compound, symmetry, case, theory, remark, result
reaction Rh(hfac)* + H* → Rh* + Hhfac* on Rh(111), -, "Hhfac: hexafluoroacetylacetone (enol), hfac: hexafluoroacetylacetonate", harmonic transition-state theory on optB88-vdW//rev-vdW-DF2, "the same calculation in rev-vdW-DF2 missed its lab check on barriers; the saddle is only one stage's, and another may be higher; DFT didn't follow the whole path", "log10 of the site-normalized forward rate constant in s⁻¹ at unit coverages, 200 °C 3.1; log10 of the site-normalized forward rate constant in s⁻¹ at unit coverages, 300 °C 4.8; log10 of the site-normalized forward rate constant in s⁻¹ at unit coverages, 400 °C 5.9; 300 °C reverse rate constant per site at unit coverages, log10(k/s⁻¹) 8.3"
isolated neutral B–Ta atom pair, -, "lowest state found, referenced to the free atoms", scalar-relativistic ωB97M-V, not checked against measurements, potential energy of interaction with the atoms 0.45 Å apart 781.8 eV; potential energy of interaction with the atoms 0.5 Å apart 569.1 eV; potential energy of interaction with the atoms 0.6 Å apart 319.3 eV
beta-Si3N4, P63/m, "Os on Si's site, net spin 2 μB at charge -4 and 1 μB at charge -5, in a metastable form at charge -4", HISS, "one charge is never the lowest (negative U); an unsure charge correction; from an extrapolated curve; such barriers missed their lab check, and real ones can be far lower", "ΔEb for electron capture, q = -4 (classical, from potential energy curves along the configuration coordinate) 0.35 eV"
NbAs, I41md, "free-standing 1.18 nm thick (001) film, 8 atomic layers, unlike faces with the top one Nb-terminated, with 8.3 F atoms/nm² adsorbed in an ordered layer on the top face, 300 K, current along the less conductive in-plane <100> axis", RPBE on rescaled r²SCAN geometries, not checked against measurements, conductance per unit width in the ballistic limit (Fermi energy shifted by -0.2 eV) 4.68 G₀/nm; conductance per unit width in the ballistic limit (Fermi energy shifted by -0.1 eV) 3.79 G₀/nm; conductance per unit width in the ballistic limit (Fermi energy shifted by +0.1 eV) 2.74 G₀/nm; conductance per unit width in the ballistic limit (Fermi energy shifted by +0.2 eV) 1.67 G₀/nm
wurtzite GaN, P63mc, "interstitial F, charge -1, C3v symmetry", RPBE at r²SCAN's lattice, further local modes may be missing, ⟨d(F–Ga)⟩ over 3 Ga neighbors of the defect F 2.005 Å
CH₂NH₂* dissociation to CHNH₂* + H* on the IrAl(110) surface exposing both Al and Ir, -, -, r²SCAN+rVV10//rev-vdW-DF2, not checked against measurements, reaction energy at infinite separation of the adsorbed species -0.38 eV
H-terminated Si(100)-(2×1) (one H per dimer atom), -, "band of the rock of CH3 bonded to Al (the 2nd highest in wavenumber of 3 such; 2 modes per cell) at the reacting site after the step Si-H* + AlMe3 → Si-AlMe2* + CH4, lateral cell size 1.2 nm²", r²SCAN+rVV10, the product may have lower forms, ω_harm (lowest mode of the band) 610 cm-1; harmonic wavenumber of the highest mode in the band 640 cm-1
"GaN (wurtzite), Sc content 25% of cation sites", -, "(0001)-oriented film at +1% biaxial strain, single Ga₃₆Sc₁₂N₄₈ special quasirandom structure, monodomain", PBEsol, the same calculation in r2SCAN+rVV10 missed its lab check, "effective piezoelectric coefficient d33,f of a clamped film along the film normal 7.55 pm/V"
Al(CH₃)₂Cl···HCl precursor complex on the gas-phase protolysis pathway to Al(CH₃)Cl₂ + CH₄, -, singlet state, ωB97X-D3(BJ), -, H–C distance (bond formed in the reaction) 3.90 Å; MBO of the H–C bond that forms in the reaction 0.00
Ti(CH3CH(CH3)O)3(NH2) adsorbed on N/Ti-terminated TiN(100), -, -, rev-vdW-DF2, -, net charge of the adsorbed species by Bader analysis -0.73 e; work function shift on adsorption at 1 adsorbate per 1.34 nm² -0.67 eV; maximum harmonic vibrational wavenumber of the adsorbate 3467 cm-1
free-standing (110) slab of monoclinic (P21/c) HfO₂ with 3 cation layers, -, pristine surface, HSE06 on r²SCAN+rVV10 geometries, not checked against measurements; it may have no barrier to the lower form; only metastable; the k-mesh can miss a band edge, "bulk-based electron affinity of the surface with the higher vacuum level 1.14 eV; EA (bulk band edge, lower-vacuum-level surface) 1.02 eV"
the gas-phase dissociative electron attachment e⁻ + V(O)H3 → VH3⁻ + O, -, -, ωB97M-V//ωB97X-D3(BJ), "not checked against measurements; unsure, as CCSD(T) disagrees", thermodynamic threshold (T = 0 K) 4.27 eV
CH₃C(C)CH adsorbed on Ru(0001) already carrying 9.8 O adatoms per square nanometre, -, simulation cell of 1.02 nm² in the surface plane, r²SCAN+rVV10//rev-vdW-DF2, the same calculation in rev-vdW-DF2 missed its lab check on clean surfaces, reaction energy of formation from gaseous CH₄ and gaseous H₂ 4.18 eV; ΔE_ads relative to the clean surface (positive = weaker adsorption) 0.97 eV
amorphous-phase SiO₂, -, "reaction Si-O + H2O → Si-OH + H-O of one molecule with one Si-O bond, at one 1.65 Å bond picked for a low product, with the attacked Si bonded to 4 O, and the leaving O to 2 Si at an angle of 157° to the bond, at the transition state", r²SCAN+rVV10, a learned potential made the glass, imaginary frequency (rest of the glass fixed) 401 cm-1; r(Si_attacked–O_leaving) 2.10 Å; Si(attacked)–O(molecule) distance 1.77 Å; distance between the O of the molecule and the transferred H 1.05 Å; O(leaving)–H(transferred) distance 1.45 Å
amorphous phase of In-Ga-Zn-O with 1:1:4 cation stoichiometry, -, "Zn atom (bonded to 4 O and 1 H; to 5 O without the defect; 1.83 Å from the defect) at interstitial H (charge -1; as H on metal; nearest metals Zn at 1.7 Å, Zn at 1.8 Å, Zn at 2.4 Å, Zn at 2.6 Å and Zn at 2.6 Å)", r2SCAN, "not checked against measurements; a learned potential made the glass; usually not the lowest form at this charge; without the cell's charged background, about 0.2 eV higher per unit of positive charge; with the core hole its sign may differ", "Zn 1s binding energy shift without final-state effects, relative to the Zn average in the defect-free film 0.38 eV; initial-state chemical shift of the Zn 1s XPS binding energy from the same atom's defect-free value 0.21 eV"
gas-phase dissociative electron attachment e⁻ + ZnCl(NEtMe) → Zn(NEtMe)⁻ + Cl, -, -, PBE0-D3(BJ)//ωB97X-D3(BJ), not checked against measurements, thermodynamic threshold (T = 0 K) 3.27 eV
amorphous phase of In-Ga-Zn-O with 4:2:3 cation stoichiometry, -, "O atom (bonded to 3 In and 1 Zn; 3.51 Å from the defect) at an O vacancy (charge +2; the missing O was bonded to 3 In and 1 Ga; nearest metals In at 2.0 Å, In at 2.4 Å, In at 2.7 Å, Ga at 2.9 Å and In at 3.2 Å)", r2SCAN, such values missed their lab check; a learned potential made the glass, electric quadrupole coupling constant C_Q of the O-17 nucleus -1.47 MHz; quadrupole asymmetry parameter η 0.37
the reaction cyclo[C(CH2CH3)(SiH2)CHCHCHCH]* → cyclo[C(CH2CH3)(SiH)CHCHCHCH]* + H* on Ru/Si-terminated CsCl-type RuSi(110), -, -, RPBE//rev-vdW-DF2, not checked against measurements, reaction energy at infinite separation of the adsorbed species 0.20 eV
product complex for the gas-phase ligand-exchange reaction SiH₂Cl₂ + Al(CH₃)₃ → SiHCl₂CH₃ + AlH(CH₃)₂, -, singlet state, r²SCAN-D4//ωB97X-D3(BJ), not checked against measurements, "H(298 K) − ΣH(free reactants, 298 K) -47.8 kJ mol⁻¹"
SrAg5, P6/mmm, -, PBEsol, not checked against measurements, "ballistic conductance per unit area across the (0001) plane 0.754 ×10¹⁵ S/m²; ballistic conductance per unit area across the (101̄0) plane 0.537 ×10¹⁵ S/m²; ballistic conductance per unit area across the (112̄0) plane 0.554 ×10¹⁵ S/m²; ballistic conductance per unit area across the (101̄1) plane 0.709 ×10¹⁵ S/m²; ballistic conductance per area, mean over all planes 0.640 ×10¹⁵ S/m²"
"wurtzite GaN alloyed with Ca and Ti at 16.7% and 16.7% of the cation sites, respectively", -, "(0001)-oriented film at +2% biaxial strain, single Ga₃₂Ca₈Ti₈N₄₈ special quasirandom structure, monodomain", r2SCAN, not checked against measurements, elastic stiffness constant C11 238 GPa; elastic stiffness constant C12 106 GPa; elastic stiffness constant C13 97 GPa; elastic stiffness constant C33 212 GPa; elastic stiffness constant C44 76 GPa
W-substituted orthorhombic Pca2_1 HfO₂ (W on 6.25% of cation sites) compensated by vacancies on 3.12% of cation sites, -, "0 GPa, one Hf₂₉W₂O₆₄ quasirandom supercell, spatially uniform +P to −P switching, tetragonal pathway", r²SCAN+rVV10, the tetragonal structure is distorted, transition-state volume per cation 33.16 Å^3; computed energy gap (at the transition state) 3.05 eV
metal-insulator-metal stack of monoclinic (010) HfO₂ with (001) TiN electrodes and an additional oxygen dose of 7.5 × 10¹⁴ atoms/cm², -, O atom (bonded to 4 Hf at 2.06 to 2.38 Å; 4.5 Å into the monoclinic HfO2(010) from the electrode's outer plane) in a stack, PBEsol ΔSCF on r²SCAN geometries, atoms' shifts narrowly missed their lab check; one small model of the interface; the shift's zero is unsure by a few tenths of an eV, "O 1s BE shift (reference: mean peak position in monoclinic HfO₂(010), 3–5.5 Å from the metal) 0.24 eV; ΔE_init(O 1s) relative to the mean binding energy 3–5.5 Å from the metal in monoclinic HfO₂(010) 0.21 eV; O 1s core-level shift (CLS), final-state part only, relative to the mean BE 3–5.5 Å from the metal in the monoclinic HfO₂(010) layer 0.03 eV"
amorphous oxide of In and Ga in the atomic ratio 1:5, -, "Ga atom (bonded to 5 O at 1.90 to 1.98 Å), quenched, defect-free, sample ID 1", LAK on r²SCAN geometries, such values missed their lab check; a learned potential made the glass, gallium-71 quadrupolar coupling C_Q 13.7 MHz